Computed values

* Mg-substituted ZnS in the layered hexagonal phase, kept flat, with Mg at 4.17% cation-site occupancy, σ = 0, single SQS configuration, Zn46Mg2S48: HSE06 on r²SCAN+rVV10 geometries (remark: not checked against measurements) VBM relative to wurtzite, aligned at the anions 0.11 eV, ΔCBM vs. wurtzite, anion alignment -0.79 eV